First-principles data

monoclinic CaGe₂O₅ / r²SCAN, averaged at 300 K / mean hole mass: 3.25 mₑ
monoclinic NbSe₂Br₂ [C2/m] / r²SCAN+rVV10, averaged at 300 K / mean hole mass: 2.00 mₑ